| formula | symmetry | theory | cell volume per atom [Å3/atom] |
|---|---|---|---|
| Ba32Y15AgO48F16 | Cm, monoclinic | r2SCAN | 18.5 |
| Sc7AlN8 | R-3m | r2SCAN | 11.0 |